DFT results

Q: What does DFT-r2SCAN give for an O atom (bonded to 1 In, 1 Ga and 1 Zn; 3.73 Å from the defect) at interstitial H (charge -1; as H on metal; nearest metals In at 1.8 Å, In at 2.2 Å, Zn at 2.4 Å, Ga at 3.1 Å and Ga at 3.3 Å) in a-InGaZnO4 (remark: not checked against measurements; a learned potential made the glass; usually not the lowest form at this charge; includes a lasting rearrangement of the glass; without the cell's charged background, about 0.2 eV higher per unit of positive charge; with the core hole its sign may differ)?
A: The initial-state O 1s core-level shift (CLS) from the mean O binding energy in the defect-free film is -0.12 eV and the initial-state chemical shift of the O 1s XPS binding energy from the same atom's defect-free value is -0.13 eV.

Q: What does DFT-r2SCAN give for an O atom (bonded to 2 In and 2 Zn; 3.72 Å from the defect) at an O vacancy with one H 2.0 Å away (charge -1; as H on metal; the missing O was bonded to 3 In and 1 Zn; the metals nearest to the vacant site are Zn at 1.5 Å, In at 2.0 Å, In at 2.3 Å, In at 2.8 Å and In at 3.0 Å) in amorphous InZnO_x (In/Zn = 1/1) (remark: not checked against measurements; a learned potential made the glass; it may ionize in a larger cell; metals trap two of the electrons, and in HSE06 such forms are almost never as stable as charge +1; without the cell's charged background, about 0.2 eV higher per unit of positive charge; with the core hole its sign may differ)?
A: The initial-state O 1s core-level shift (CLS) from the mean O binding energy in the defect-free film is 0.21 eV and the initial-state chemical shift of the O 1s XPS binding energy from the same atom's defect-free value is -0.13 eV.

Q: What does DFT-r2SCAN give for an O atom (bonded to 2 In and 2 Zn; 2.47 Å from the defect) at interstitial H (charge -1; as H on metal; nearest metals Ga at 1.6 Å, Zn at 1.9 Å, Zn at 3.1 Å, In at 3.2 Å and In at 3.3 Å) in non-crystalline In–Ga–Zn oxide with [In]:[Ga]:[Zn] = 2:1:3 (remark: not checked against measurements; a learned potential made the glass; usually not the lowest form at this charge; includes a lasting rearrangement of the glass; without the cell's charged background, about 0.2 eV higher per unit of positive charge; with the core hole its sign may differ)?
A: The initial-state O 1s core-level shift (CLS) from the mean O binding energy in the defect-free film is 0.18 eV and the initial-state chemical shift of the O 1s XPS binding energy from the same atom's defect-free value is -0.19 eV.

Q: What does DFT-r2SCAN give for an O atom (bonded to 1 In and 2 Ga; 2.96 Å from the defect) at interstitial H (charge -1; as a hydroxyl; nearest metals Ga at 2.4 Å, In at 2.7 Å, In at 2.8 Å, Ga at 2.8 Å and In at 3.0 Å) in amorphous In-Ga oxide (In:Ga = 2:1) (remark: not checked against measurements; a learned potential made the glass; it may ionize in a larger cell; metals trap two of the electrons, and in HSE06 such forms are almost never as stable as charge +1; without the cell's charged background, about 0.2 eV higher per unit of positive charge; with the core hole its sign may differ)?
A: The initial-state O 1s core-level shift (CLS) from the mean O binding energy in the defect-free film is -0.23 eV and the initial-state chemical shift of the O 1s XPS binding energy from the same atom's defect-free value is -0.11 eV.

Q: What does DFT-r2SCAN give for an O atom (bonded to 1 In and 2 Ga; 3.96 Å from the defect) at interstitial H (charge +1; as a hydroxyl; nearest metals Zn at 2.3 Å, In at 2.4 Å, In at 2.6 Å, In at 2.7 Å and In at 3.5 Å) in non-crystalline In–Ga–Zn oxide with [In]:[Ga]:[Zn] = 3:2:1 (remark: not checked against measurements; a learned potential made the glass; without the cell's charged background, about 0.2 eV higher per unit of positive charge; with the core hole its sign may differ)?
A: The initial-state O 1s core-level shift (CLS) from the mean O binding energy in the defect-free film is 0.72 eV and the initial-state chemical shift of the O 1s XPS binding energy from the same atom's defect-free value is 0.15 eV.

Q: What does DFT-r2SCAN give for an O atom (bonded to 2 In, 1 Ga and 1 Zn; 3.11 Å from the defect) at an O vacancy holding one H (charge -1; as H on metal; the missing O was bonded to 4 In; nearest metals In at 1.5 Å, In at 2.1 Å, In at 2.2 Å, In at 2.5 Å and Zn at 3.7 Å) in amorphous In-Ga-Zn oxide (In:Ga:Zn = 5:1:6) (remark: not checked against measurements; a learned potential made the glass; it may ionize in a larger cell; metals trap two of the electrons, and in HSE06 such forms are almost never as stable as charge +1; without the cell's charged background, about 0.2 eV higher per unit of positive charge; with the core hole its sign may differ)?
A: The initial-state O 1s core-level shift (CLS) from the mean O binding energy in the defect-free film is 0.16 eV and the initial-state chemical shift of the O 1s XPS binding energy from the same atom's defect-free value is -0.03 eV.

Q: What does DFT-r2SCAN give for an O atom (bonded to 1 In, 1 Ga and 2 Zn; to 1 In, 1 Ga and 1 Zn without the defect; 2.25 Å from the defect) at an O vacancy holding one H (charge -1; as H on metal; the missing O was bonded to 2 In, 1 Ga and 1 Zn; nearest metals Zn at 2.0 Å, Ga at 2.1 Å, In at 2.3 Å, In at 2.5 Å and In at 3.2 Å) in non-crystalline In–Ga–Zn oxide with [In]:[Ga]:[Zn] = 3:1:1 (remark: not checked against measurements; a learned potential made the glass; it may ionize in a larger cell; metals trap two of the electrons, and in HSE06 such forms are almost never as stable as charge +1; without the cell's charged background, about 0.2 eV higher per unit of positive charge; with the core hole its sign may differ)?
A: The initial-state O 1s core-level shift (CLS) from the mean O binding energy in the defect-free film is -0.14 eV and the initial-state chemical shift of the O 1s XPS binding energy from the same atom's defect-free value is 0.03 eV.

Q: What does DFT-r2SCAN give for an O atom (bonded to 1 Ga and 2 Zn; 2.43 Å from the defect) at interstitial H (charge -1; as H on metal; nearest metals Zn at 1.6 Å, Zn at 1.8 Å, Ga at 2.9 Å, Zn at 3.2 Å and Zn at 3.3 Å) in amorphous GaZnO_x (Ga/Zn = 1/1) (remark: not checked against measurements; a learned potential made the glass; usually not the lowest form at this charge; without the cell's charged background, about 0.2 eV higher per unit of positive charge; with the core hole its sign may differ)?
A: The initial-state O 1s core-level shift (CLS) from the mean O binding energy in the defect-free film is -0.75 eV and the initial-state chemical shift of the O 1s XPS binding energy from the same atom's defect-free value is -0.29 eV.

Q: What does DFT-r2SCAN give for an O atom (bonded to 1 In and 2 Ga; 3.31 Å from the defect) at interstitial H (charge -1; as a hydroxyl; nearest metals Ga at 2.5 Å, Ga at 2.5 Å, Ga at 2.6 Å, Ga at 2.6 Å and Ga at 2.9 Å) in amorphous InGaO_x (In/Ga = 1/5) (remark: not checked against measurements; a learned potential made the glass; metals trap two of the electrons, and in HSE06 such forms are almost never as stable as charge +1; includes a lasting rearrangement of the glass; without the cell's charged background, about 0.2 eV higher per unit of positive charge; with the core hole its sign may differ)?
A: The initial-state O 1s core-level shift (CLS) from the mean O binding energy in the defect-free film is -0.18 eV and the initial-state chemical shift of the O 1s XPS binding energy from the same atom's defect-free value is -0.50 eV.

Task: estimate the DFT-r2SCAN result for an O atom (bonded to 3 Ga; 2.73 Å from the defect) at an O vacancy (charge +2; the missing O was bonded to 3 Ga; nearest metals Ga at 1.8 Å, Ga at 1.9 Å, Ga at 2.6 Å, Ga at 3.2 Å and Ga at 3.3 Å) in amorphous GaZnO_x (Ga/Zn = 5/1) (remark: not checked against measurements; a learned potential made the glass; includes a lasting rearrangement of the glass; without the cell's charged background, about 0.2 eV higher per unit of positive charge; with the core hole its sign may differ).
Answer: initial-state O 1s core-level shift (CLS) from the mean O binding energy in the defect-free film 0.83 eV and initial-state chemical shift of the O 1s XPS binding energy from the same atom's defect-free value 0.43 eV

Q: What does DFT-r2SCAN give for an O atom (bonded to 2 In and 1 Ga; 2.91 Å from the defect) at an O vacancy with one H 4.2 Å away (charge -1; as H on metal; the missing O was bonded to 2 In and 2 Ga; the metals nearest to the vacant site are In at 1.6 Å, Zn at 1.8 Å, Ga at 1.9 Å, Ga at 3.1 Å and Ga at 3.6 Å) in non-crystalline In–Ga–Zn oxide with [In]:[Ga]:[Zn] = 2:3:1 (remark: not checked against measurements; a learned potential made the glass; it may ionize in a larger cell; metals trap two of the electrons, and in HSE06 such forms are almost never as stable as charge +1; without the cell's charged background, about 0.2 eV higher per unit of positive charge; with the core hole its sign may differ)?
A: The initial-state O 1s core-level shift (CLS) from the mean O binding energy in the defect-free film is -0.21 eV and the initial-state chemical shift of the O 1s XPS binding energy from the same atom's defect-free value is -0.04 eV.

Q: What does DFT-r2SCAN give for an O atom (bonded to 2 In and 2 Zn; 2.93 Å from the defect) at an O vacancy (charge +2; the missing O was bonded to 2 In and 2 Zn; nearest metals Zn at 2.2 Å, In at 2.5 Å, In at 2.6 Å, Zn at 2.7 Å and Zn at 3.1 Å) in amorphous InZnO_x (In/Zn = 1/2) (remark: not checked against measurements; a learned potential made the glass; without the cell's charged background, about 0.2 eV higher per unit of positive charge; with the core hole its sign may differ)?
A: The initial-state O 1s core-level shift (CLS) from the mean O binding energy in the defect-free film is 0.51 eV and the initial-state chemical shift of the O 1s XPS binding energy from the same atom's defect-free value is 0.23 eV.

Q: What does DFT-r2SCAN give for an O atom (bonded to 1 In and 2 Ga; 2.88 Å from the defect) at interstitial H (charge -1; as H on metal; nearest metals Zn at 1.7 Å, Zn at 1.7 Å, Ga at 2.6 Å, Ga at 3.1 Å and In at 3.3 Å) in amorphous In-Ga-Zn oxide (In:Ga:Zn = 1:4:1) (remark: not checked against measurements; a learned potential made the glass; usually not the lowest form at this charge; without the cell's charged background, about 0.2 eV higher per unit of positive charge; with the core hole its sign may differ)?
A: The initial-state O 1s core-level shift (CLS) from the mean O binding energy in the defect-free film is -0.35 eV and the initial-state chemical shift of the O 1s XPS binding energy from the same atom's defect-free value is -0.04 eV.

Q: What does DFT-r2SCAN give for an O atom (bonded to 4 In; 2.98 Å from the defect) at interstitial H (charge -1; as a hydroxyl; nearest metals In at 2.6 Å, In at 2.6 Å, In at 2.7 Å, Zn at 2.9 Å and In at 2.9 Å) in amorphous In-Zn oxide (In:Zn = 5:1) (remark: not checked against measurements; a learned potential made the glass; it may ionize in a larger cell; metals trap two of the electrons, and in HSE06 such forms are almost never as stable as charge +1; includes a lasting rearrangement of the glass; without the cell's charged background, about 0.2 eV higher per unit of positive charge; with the core hole its sign may differ)?
A: The initial-state O 1s core-level shift (CLS) from the mean O binding energy in the defect-free film is 0.16 eV and the initial-state chemical shift of the O 1s XPS binding energy from the same atom's defect-free value is 0.25 eV.

Task: estimate the DFT-r2SCAN result for an O atom (bonded to 1 In and 3 Zn; 2.84 Å from the defect) at interstitial H (charge +1; as a hydroxyl; nearest metals Zn at 2.4 Å, In at 2.6 Å, In at 2.7 Å, In at 2.7 Å and Zn at 3.0 Å) in amorphous In-Zn oxide (In:Zn = 2:1) (remark: not checked against measurements; a learned potential made the glass; includes a lasting rearrangement of the glass; without the cell's charged background, about 0.2 eV higher per unit of positive charge; with the core hole its sign may differ).
Answer: initial-state O 1s core-level shift (CLS) from the mean O binding energy in the defect-free film -0.42 eV and initial-state chemical shift of the O 1s XPS binding energy from the same atom's defect-free value -0.12 eV

Task: estimate the DFT-r2SCAN result for an O atom (bonded to 3 Ga; 2.79 Å from the defect) at an O vacancy holding one H (charge -1; as H on metal; the missing O was bonded to 3 Ga; nearest metals Ga at 1.4 Å, Ga at 1.7 Å, Ga at 2.1 Å, Ga at 3.1 Å and Ga at 3.5 Å) in a-Ga2O3 (remark: not checked against measurements; a learned potential made the glass; metals trap two of the electrons; without the cell's charged background, about 0.2 eV higher per unit of positive charge; with the core hole its sign may differ).
Answer: initial-state O 1s core-level shift (CLS) from the mean O binding energy in the defect-free film 0.05 eV and initial-state chemical shift of the O 1s XPS binding energy from the same atom's defect-free value -0.28 eV

Q: What does DFT-r2SCAN give for an O atom (bonded to 4 In; 2.70 Å from the defect) at an O vacancy holding two H (charge 0; as two H on metals; the missing O was bonded to 4 In; nearest metals In at 2.0 Å, In at 2.2 Å, In at 2.3 Å, In at 2.4 Å and In at 3.3 Å) in amorphous In2O3 (remark: not checked against measurements; a learned potential made the glass; with the core hole its sign may differ)?
A: The initial-state O 1s core-level shift (CLS) from the mean O binding energy in the defect-free film is 0.55 eV and the initial-state chemical shift of the O 1s XPS binding energy from the same atom's defect-free value is 0.19 eV.

Task: estimate the DFT-r2SCAN result for an O atom (bonded to 4 In; 3.26 Å from the defect) at an O vacancy (charge 0; the missing O was bonded to 3 In and 1 Zn; nearest metals In at 1.9 Å, In at 2.2 Å, Zn at 2.5 Å, In at 2.6 Å and Ga at 3.2 Å) in non-crystalline In–Ga–Zn oxide with [In]:[Ga]:[Zn] = 4:1:1 (remark: not checked against measurements; a learned potential made the glass; with the core hole its sign may differ).
Answer: initial-state O 1s core-level shift (CLS) from the mean O binding energy in the defect-free film -0.09 eV and initial-state chemical shift of the O 1s XPS binding energy from the same atom's defect-free value -0.09 eV

Task: estimate the DFT-r2SCAN result for an O atom (bonded to 1 In, 1 Ga and 2 Zn; 3.35 Å from the defect) at an O vacancy with one H 2.4 Å away (charge -1; as H on metal; the missing O was bonded to 2 In, 1 Ga and 1 Zn; the metals nearest to the vacant site are In at 1.7 Å, Ga at 1.9 Å, Zn at 2.3 Å, In at 2.6 Å and Zn at 3.4 Å) in non-crystalline In–Ga–Zn oxide with [In]:[Ga]:[Zn] = 1:3:6 (remark: not checked against measurements; a learned potential made the glass; it may ionize in a larger cell; metals trap two of the electrons, and in HSE06 such forms are almost never as stable as charge +1; without the cell's charged background, about 0.2 eV higher per unit of positive charge; with the core hole its sign may differ).
Answer: initial-state O 1s core-level shift (CLS) from the mean O binding energy in the defect-free film -0.18 eV and initial-state chemical shift of the O 1s XPS binding energy from the same atom's defect-free value -0.01 eV

Task: estimate the DFT-r2SCAN result for an O atom (neighbours Zn at 1.85 Å (which has 3 O), Ga at 1.87 Å (4 O), Ga at 1.91 Å (4 O); 1.99 Å from the defect) at an O vacancy (charge +2; the missing O was bonded to 1 Ga and 2 Zn; nearest metals Zn at 1.8 Å, Ga at 1.9 Å, Zn at 2.2 Å, Ga at 3.1 Å and Zn at 3.4 Å) in amorphous Ga-Zn oxide (Ga:Zn = 1:2) (remark: not checked against measurements; a learned potential made the glass; includes a lasting rearrangement of the glass; without the cell's charged background, about 0.2 eV higher per unit of positive charge; with the core hole its sign may differ).
Answer: initial-state O 1s core-level shift (CLS) from the mean O binding energy in the defect-free film 0.49 eV and initial-state chemical shift of the O 1s XPS binding energy from the same atom's defect-free value 1.06 eV

Task: estimate the DFT-r2SCAN result for an O atom (bonded to 1 In, 1 Ga and 1 Zn; 2.85 Å from the defect) at an O vacancy holding one H (charge +1; as H on metal; the missing O was bonded to 2 In and 1 Ga; nearest metals In at 1.9 Å, In at 2.1 Å, Ga at 2.8 Å, Zn at 3.3 Å and Ga at 3.4 Å) in non-crystalline In–Ga–Zn oxide with [In]:[Ga]:[Zn] = 1:3:2 (remark: not checked against measurements; a learned potential made the glass; without the cell's charged background, about 0.2 eV higher per unit of positive charge; with the core hole its sign may differ).
Answer: initial-state O 1s core-level shift (CLS) from the mean O binding energy in the defect-free film 0.07 eV and initial-state chemical shift of the O 1s XPS binding energy from the same atom's defect-free value 0.12 eV

Task: estimate the DFT-r2SCAN result for an O atom (bonded to 2 In and 2 Zn; 3.75 Å from the defect) at an O vacancy (charge 0; the missing O was bonded to 4 Zn; nearest metals Zn at 1.6 Å, Zn at 1.9 Å, Zn at 1.9 Å, Zn at 3.0 Å and In at 3.6 Å) in amorphous In-Ga-Zn oxide (In:Ga:Zn = 1:1:4) (remark: not checked against measurements; a learned potential made the glass; with the core hole its sign may differ).
Answer: initial-state O 1s core-level shift (CLS) from the mean O binding energy in the defect-free film -0.27 eV and initial-state chemical shift of the O 1s XPS binding energy from the same atom's defect-free value -0.20 eV

Task: estimate the DFT-r2SCAN result for an O atom (bonded to 1 Ga and 3 Zn; 3.00 Å from the defect) at an O vacancy holding one H (charge -1; as H on metal; the missing O was bonded to 1 In, 1 Ga and 2 Zn; nearest metals In at 2.0 Å, Zn at 2.0 Å, Zn at 2.1 Å, Ga at 2.2 Å and Zn at 3.4 Å) in non-crystalline In–Ga–Zn oxide with [In]:[Ga]:[Zn] = 1:1:2 (remark: not checked against measurements; a learned potential made the glass; metals trap two of the electrons, and in HSE06 such forms are almost never as stable as charge +1; without the cell's charged background, about 0.2 eV higher per unit of positive charge; with the core hole its sign may differ).
Answer: initial-state O 1s core-level shift (CLS) from the mean O binding energy in the defect-free film 0.50 eV and initial-state chemical shift of the O 1s XPS binding energy from the same atom's defect-free value 0.11 eV

Task: estimate the DFT-r2SCAN result for an O atom (bonded to 3 Ga; 3.17 Å from the defect) at an O vacancy (charge 0; the missing O was bonded to 2 Ga and 1 Zn; nearest metals Ga at 1.5 Å, Ga at 1.7 Å, Zn at 2.6 Å, Zn at 3.2 Å and Ga at 3.6 Å) in amorphous GaZnO_x (Ga/Zn = 2/1) (remark: not checked against measurements; a learned potential made the glass; with the core hole its sign may differ).
Answer: initial-state O 1s core-level shift (CLS) from the mean O binding energy in the defect-free film -0.28 eV and initial-state chemical shift of the O 1s XPS binding energy from the same atom's defect-free value -0.15 eV